Calculated properties

[r²SCAN] Bi2PtO4(101) surface in P4/ncc: ionization energy = 4.27 eV
[r2SCAN+rVV10] Mg2SnP2Te(116) surface in I-4m2: ionization energy = 5.70 eV
[r2SCAN+U+rVV10] NaNi2CoO6 in C2/m, (001) surface, no spin: ionization energy = 4.50 eV
[r²SCAN] Ra3Ti2O7(001) surface in I4/mmm: ionization energy = 3.03 eV
[r2SCAN+rVV10] Cs2Ge2SiO7(001) surface in C2: ionization energy = 5.29 eV
[r2SCAN+U+rVV10] LuWO4 in P2/c, (11-1) surface: ionization energy = 5.11 eV
[r²SCAN] La3AsSe3(11-20) surface in R3c: ionization energy = 4.74 eV
[r2SCAN+rVV10] Cs2Te2(010) surface in Pbam: ionization energy = 2.91 eV
[r2SCAN+rVV10] KGeSi2As3(001) surface in C2/m: ionization energy = 4.13 eV
[r²SCAN] ordered In0.5Ga0.5F2(010) surface in Pnma: ionization energy = 4.88 eV
[r²SCAN] 4H-BaMnO3(10-10) surface in P63/mmc: ionization energy = 3.99 eV
[r²SCAN] Ca3HgO2(O2)2(10-1) surface in C2: ionization energy = 4.83 eV